{"formula": "HfZr3Rh2", "sg": "P4mm", "xc": "r²SCAN", "shear modulus [GPa]": 55.9, "Young's modulus [GPa]": 149, "Poisson ratio": 0.33, "density [g/cm³]": 9.54, "hydrostatic bulk modulus [GPa]": 144, "universal anisotropy index": 0.13}
{"formula": "La3VN5", "sg": "I4/mcm", "xc": "r²SCAN", "shear modulus [GPa]": 58.4, "Young's modulus [GPa]": 153, "Poisson ratio": 0.31, "density [g/cm³]": 6.60, "hydrostatic bulk modulus [GPa]": 130, "universal anisotropy index": 0.39}
{"formula": "Ca2Ni4AlSi3", "sg": "P-4m2", "xc": "r²SCAN", "shear modulus [GPa]": 51.0, "Young's modulus [GPa]": 133, "Poisson ratio": 0.31, "density [g/cm³]": 4.63, "hydrostatic bulk modulus [GPa]": 116, "universal anisotropy index": 0.49}
{"formula": "NbSeCl3", "sg": "P2/c", "xc": "r2SCAN+rVV10", "shear modulus [GPa]": 7.9, "Young's modulus [GPa]": 20.6, "Poisson ratio": 0.31, "density [g/cm³]": 3.73, "hydrostatic bulk modulus [GPa]": 16.3, "universal anisotropy index": 8.3}
{"formula": "Y2TeS", "sg": "R3m", "xc": "r2SCAN+rVV10", "shear modulus [GPa]": 50.6, "Young's modulus [GPa]": 126, "Poisson ratio": 0.24, "density [g/cm³]": 5.67, "hydrostatic bulk modulus [GPa]": 81.8, "universal anisotropy index": 0.38}
{"formula": "SrBiTeO6", "sg": "P-31c", "xc": "r²SCAN", "shear modulus [GPa]": 36.4, "Young's modulus [GPa]": 95.2, "Poisson ratio": 0.31, "density [g/cm³]": 6.13, "hydrostatic bulk modulus [GPa]": 72.4, "universal anisotropy index": 0.98}
{"formula": "La6Ir3Ag", "sg": "P2_1/m", "xc": "r²SCAN", "shear modulus [GPa]": 14.7, "Young's modulus [GPa]": 40.3, "Poisson ratio": 0.37, "density [g/cm³]": 8.31, "hydrostatic bulk modulus [GPa]": 48.4, "universal anisotropy index": 0.83}
{"formula": "TiNbCo", "sg": "Cmcm", "xc": "r²SCAN", "shear modulus [GPa]": 74.2, "Young's modulus [GPa]": 194, "Poisson ratio": 0.30, "density [g/cm³]": 7.26, "hydrostatic bulk modulus [GPa]": 164, "universal anisotropy index": 0.37}